Task: estimate the DFT (PBE) result for a neutral Sb-on-In antisite defect (Sb_In) (next to 1 P and 3 Sb) in monoclinic Ga4In2PSb5 (space group Pm) (24-atom simulation cell).
Answer: electronic DOS in a window of about ±0.4 eV centered on the Fermi energy 0.169 states/eV per atom

Task: estimate the DFT (PBE) result for monoclinic Al2In3P3As2 (space group Cm).
Answer: hole effective mass (harmonic mean over directions) 0.167 m_0

Q: What does vdW-DF-cx give for a free-standing 2D crystal of 2H-tantalum disulphide (3-layer stack)?
A: The electronic DOS in a window of about ±0.2 eV centered on the Fermi energy is 0.758 states/eV per atom.

Q: What does PET-OMat-S (machine-learned potential) give for tetragonal Mg3Li2As2Se (space group P4/mmm)?
A: The formation energy per atom is -0.69 eV per atom.

Task: estimate the DFT (PBEsol) result for rock-salt ScN (space group Fm-3m).
Answer: cell parameter a 4.466 Å, ρ_calc 4.397 g/cm3, mean nearest-neighbor separation 2.233 Å and closest atom–atom distance 2.233 Å
When ScN (Fm-3m) is measured, a = 4.505 Å (NaCl type) and the density is 4.2 g/cm³.

Q: What does PET-OMAD-S (machine-learned potential) give for tetragonal Au3Pt5 (space group I4/mmm)?
A: The Voigt–Reuss–Hill shear modulus is 39.20 GPa, the Hill Young's modulus E_H is 111.3 GPa, the largest normal-mode wavenumber at the simulation cell's Brillouin-zone center is 189.6 1/cm, the ΔH_mix from the Fm-3m end members Pt and Au is 60.58 meV atom⁻¹, the isotropic Poisson ratio (VRH) is 0.420 and the longitudinal sound velocity v_l (polycrystalline) is 3.696 km/s.

Q: What does DFT-LDA give for SnPS3 (space group R-3) (remark: doubtful: differences from other cells or methods may come from unequal k-meshes, smearings or other settings)?
A: The average electron effective mass is 0.38 m_0.

Task: estimate the DFT (PBEsol) result for a neutral Ru interstitial in LaRu2As2 (space group I4/mmm) (25-atom cell, from the pure elements).
Answer: formation energy E_f 2.32 eV

Q: What does RPBE give for the (010) facet of orthorhombic FeCo (space group Cmmm) (film 4.0 angstroms in thickness)?
A: The electronic DOS in a window of about ±0.2 eV centered on the Fermi energy is 0.796 states/eV per atom, the spin polarization ratio near the Fermi energy is -59.24 % and the largest local magnetic moment (spin contribution) is 2.863 μB.

Q: What does GFN1-xTB (tight binding) give for orthorhombic Ti3MoS8 (space group Cmmm) (remark: doubtful: it relaxed to a cell whose proportions differ from the given one's by over 8%)?
A: The average volume per atom is 18.7 Å3/atom.

Task: estimate the DFT (PBEsol) result for the (110) facet of cubic Ga2RhRu (space group Fm-3m) (film 10.6 angstroms in thickness).
Answer: specific surface energy 1.91 J/m^2

Q: What does DFT-LDA give for trigonal HfSTe (space group P-3m1)?
A: The electronic DOS in a window of about ±0.4 eV centered on the Fermi energy is 0.278 states/eV per atom.

Task: estimate the DFT-LDA result for a neutral Cd interstitial in Cd3S2Se (space group P3m1) (36-atom cell, from the pure elements) (remark: doubtful: it includes the strain energy of another functional's geometry).
Answer: formation energy E_f 1.27 eV

Q: What does DFT (PBE) give for tetragonal WGeSi (space group I4mm)?
A: The electronic DOS in a window of about ±0.2 eV centered on the Fermi energy is 0.176 states/eV per atom, the average v_F is 4.772 10⁵ m/s, the Voigt–Reuss–Hill shear modulus is 154.5 GPa, the Hill Young's modulus E_H is 366.2 GPa, the elastic stiffness constant C11 is 357.7 GPa and the elastic stiffness constant C12 is 123.0 GPa.

Task: estimate the vdW-DF result for monoclinic Al3Ga2In3P7N (space group Cm).
Answer: average volume per atom 22.4 Å3/atom

Task: estimate the DFT-LDA result for the (110) facet of cubic gallium(III) antimonide (film 8.6 angstroms in thickness) (remark: doubtful: it includes the strain energy of another functional's geometry).
Answer: specific surface energy 0.66 J/m^2

Task: estimate the DFT (PBE) result for a Ni-on-Si substitution (Ni_Si) in tetragonal Ru2CeSi2 (space group I4/mmm) (dopant: Ni, 25%).
Answer: electronic DOS in a window of about ±0.4 eV centered on the Fermi energy 1.042 states/eV per atom, total spin moment per cell 0.000 μB and largest local magnetic moment (spin contribution) 0.000 μB

Q: What does PBEsol0 give for a neutral La vacancy defect (Vac_La) in trigonal GaLaTe3 (space group P3m1) (35-atom simulation cell)?
A: The total spin moment per cell is 1 μB and the largest local magnetic moment (spin contribution) is 0.283 μB.

Q: What does DFT (PBE) give for orthorhombic RuTiO4 (space group Cmmm)?
A: The cell parameter a is 6.547 Å, the lattice parameter b is 6.661 Å and the c-axis lattice parameter is 2.969 Å.

Task: estimate the SevenNet-0 (machine-learned potential) result for the (001) facet of monoclinic ordered Hf0.5Zr0.5O2 (space group P2_1/c) (film 10.7 angstroms in thickness).
Answer: specific surface energy 1.24 J/m^2

Task: estimate the DFT (PBE) result for FeCo2Pd (space group P4mm) (remark: without LO-TO splitting).
Answer: maximum zone-center phonon frequency (no LO-TO splitting) 266 1/cm

Task: estimate the r2SCAN meta-GGA result for the (010) surface of Mo2GeSi3 (space group Amm2) (9.1 Å film) (remark: doubtful: it includes the strain energy of another functional's geometry).
Answer: specific surface energy 2.14 J/m^2

Task: estimate the PBE+D3 result for a C-on-N substitution (C_N) in willemite-II trisilicon tetranitride (substituted fraction x = 1/16) (remark: doubtful: it includes the strain energy of another functional's geometry).
Answer: substitution energy 3.11 eV

Task: estimate the GFN1-xTB (tight binding) result for a neutral interstitial Cu atom (Cu_i) in hexagonal WNbSe4 (space group P-6m2) (biaxial ε_∥ = -2.4% on (0001), 24 atoms/cell) (remark: doubtful: it relaxed to a cell whose proportions differ from the given one's by over 8%).
Answer: electronic DOS in a window of about ±0.4 eV centered on the Fermi energy 0.413 states/eV per atom